Compound  Space group  Case  Functional  Remark  Result
cubic GaAl3P4  P-43m, no. 215  Ge-for-P substitution, ordered alloy  r2SCAN with HSE06 band edges  this method missed its lab check  highest thermodynamically stable charge state 1 e; lowest stable charge state -1 e
1T-HfS2  -  Bi-for-S substitution  r2SCAN+rVV10 with HSE06 band edges  a further charge may be stable; a charge may not be stable; this method missed its lab check  highest thermodynamically stable charge state 5 e
cubic Al4Sb3As  P-43m, no. 215  Bi-for-Al substitution, ordered alloy  r2SCAN+rVV10 with HSE06 band edges  a charge may not be stable  highest thermodynamically stable charge state 2 e
rhombohedral Bi2Se3  R-3m, no. 166  Pd-for-Bi substitution  r2SCAN+rVV10 with HSE06 band edges  this method missed its lab check  highest thermodynamically stable charge state 1 e; lowest stable charge state -1 e
orthorhombic ZrO2  Pca2_1, no. 29  K-for-Zr substitution  r2SCAN with HSE06 band edges  -  highest thermodynamically stable charge state 3 e; lowest stable charge state -3 e
luzonite-type Ga3AlAs4  -  Br-for-As substitution, ordered alloy  DD-RSH-CAM  a further charge may be stable  highest thermodynamically stable charge state 2 e; lowest stable charge state 0.00 e
orthorhombic Ta3N5  Cmcm, no. 63  Pd at an interstitial site  HSE06  a lower state may be missing; a further charge may be stable; this method missed its lab check  highest thermodynamically stable charge state 2 e; lowest stable charge state 0.00 e
WO3  P21/c  N on O's site, on the 4e site with 2 W neighbours at a mean 1.97 Å  DD-RSH-CAM  the carriers may be the host's own; a charge may not be stable; this method missed its lab check  highest thermodynamically stable charge state 7 e
tetragonal GaAlSb2  P-4m2, no. 115  Be-for-Al substitution, ordered alloy  DD-RSH-CAM  this method missed its lab check  highest thermodynamically stable charge state 0.00 e; lowest stable charge state -1 e
monoclinic As2Se3  P2_1/c, no. 14  W-for-As substitution, site 4e (3 × Se, mean bond length 2.43 Å)  DD-RSH-CAM  a lower state may be missing  highest thermodynamically stable charge state 2 e; lowest stable charge state -1 e
HfZrO4  Cmmm, no. 65  Ce-for-Zr substitution  HSE06  a charge may not be stable; a further charge may be stable; not checked against measurements  highest thermodynamically stable charge state 0.00 e
wurtzite BeO  P6_3mc, no. 186  Re-for-Be substitution  DD-RSH-CAM  a further charge may be stable; the carriers may be the host's own; a charge may not be stable  highest thermodynamically stable charge state 5 e
Ge4SeS3  P-1  interstitial As, an ordered alloy  DD-RSH-CAM  a lower state may be missing; a further charge may be stable; this method missed its lab check  highest thermodynamically stable charge state 3 e; lowest stable charge state -1 e
cubic Zn4SeS3  P-43m, no. 215  Rh-for-Zn substitution, ordered alloy  HSE06  -  highest thermodynamically stable charge state 1 e; lowest stable charge state -1 e
Al2SbAs  P-4m2  B on Sb's site, an ordered alloy  HSE06  a further charge may be stable  highest thermodynamically stable charge state 0.00 e; lowest stable charge state -2 e
orthorhombic Sb2Se3  -  Gd-for-Sb substitution, substitutional on Wyckoff letter c (multiplicity 4), selenium coordination number 6, mean neighbour distance 2.95 Å  DD-RSH-CAM  a charge may not be stable  highest thermodynamically stable charge state 2 e
alpha-NbO2  -  C-for-O substitution, 16f site, 3-fold Nb coordination, ⟨d⟩ = 2.04 Å  r2SCAN with HSE06 band edges  a further charge may be stable; a lower state may be missing  highest thermodynamically stable charge state 0.00 e; lowest stable charge state -2 e
cubic Mg3CdTe4  P-43m, no. 215  F at an interstitial site, ordered alloy  DD-RSH-CAM  a lower state may be missing; a charge may not be stable; the guest may have taken a host atom's site; a further charge may be stable; this method missed its lab check  highest thermodynamically stable charge state 3 e
rhombohedral LaAlO3  -  P at an interstitial site  DD-RSH-CAM  a lower state may be missing; this method missed its lab check  highest thermodynamically stable charge state 5 e; lowest stable charge state -1 e
CuAu-ordered GaAlAs2  -  Sr-for-Ga substitution, ordered alloy  DD-RSH-CAM  a lower state may be missing; a further charge may be stable; this method missed its lab check  highest thermodynamically stable charge state 1 e; lowest stable charge state -1 e
wurtzite CdS  -  Ca-for-Cd substitution  DD-RSH-CAM  a charge may not be stable; a further charge may be stable  highest thermodynamically stable charge state 2 e; lowest stable charge state 0.00 e
alpha-GeSe  Pnma, no. 62  Sn-for-Se substitution  DD-RSH-CAM  a further charge may be stable; a charge may not be stable  highest thermodynamically stable charge state 4 e
triclinic Ge4Se3S  P-1, no. 2  Ti-for-Ge substitution, ordered alloy, host site 2i (neighbors: 1 × S, 2 × Se, ⟨d⟩ = 2.53 Å)  HSE06  a further charge may be stable; this method missed its lab check  highest thermodynamically stable charge state 1 e
rock-salt PbSe  Fm-3m, no. 225  Ru at an interstitial site  r2SCAN+rVV10 with HSE06 band edges  a lower state may be missing; a charge may not be stable; this method missed its lab check  highest thermodynamically stable charge state 3 e
rhombohedral Pb2ZrTiO6  R3m, no. 160  As-for-O substitution, Wyckoff 9b, neighbors Zr ×1, Ti ×1, Pb ×1, avg. distance 2.19 Å  HSE06  not checked against measurements  highest thermodynamically stable charge state 7 e
zinc-blende CdTe  F-43m  As on Cd's site  r2SCAN+rVV10 with HSE06 band edges  a further charge may be stable  highest thermodynamically stable charge state 1 e; lowest stable charge state 0.00 e
monoclinic ScAl7N8  Cm, no. 8  Zn-for-Al substitution, atomically ordered alloy, substitution at the 2a Wyckoff site, 4 neighbouring N atoms, average site–N distance 1.91 Å  DD-RSH-CAM  a further charge may be stable; this method missed its lab check  highest thermodynamically stable charge state 0.00 e
cubic MgZn7Se8  F-43m, no. 216  Re-for-Mg substitution, ordered alloy  r2SCAN with HSE06 band edges  a further charge may be stable; a charge may not be stable  highest thermodynamically stable charge state 3 e
zinc-blende ZnS  F-43m, no. 216  O at an interstitial site  DD-RSH-CAM  a lower state may be missing; this method missed its lab check  highest thermodynamically stable charge state 1 e; lowest stable charge state -2 e
tetragonal ZrSiO4  I4_1/amd, no. 141  W-for-Zr substitution  r2SCAN with HSE06 band edges  -  highest thermodynamically stable charge state 2 e
cubic MgZn3Se4  P-43m, no. 215  La-for-Mg substitution, ordered alloy  DD-RSH-CAM  this method missed its lab check  highest thermodynamically stable charge state 1 e; lowest stable charge state 0.00 e
zinc-blende ZnSe  F-43m  interstitial Au  DD-RSH-CAM  a lower state may be missing; a further charge may be stable; this method missed its lab check  highest thermodynamically stable charge state 1 e; lowest stable charge state -1 e